Calculated properties

Within PBE0-D3(BJ)//ωB97X-D3(BJ), the gas-phase dissociative ionization e⁻ + YCl3(SMe2) → YCl2(SMe2)⁺ + Cl + 2 e⁻ (remark: not checked against measurements) is found to have a thermochemical threshold at 0 K of 11.05 eV. Within ωB97M-V//ωB97X-D3(BJ), dissociative ionization of gaseous LaCl3(OH2) to LaCl3⁺ + H2O + 2e⁻ by electron impact (remark: not checked against measurements) is found to have a thermochemical threshold at 0 K of 11.13 eV.